DFT results

monoclinic TiMg₂SiN₄ (Pm) / PBEsol / E − E(Pmn21 ordering): 22.98 meV atom⁻¹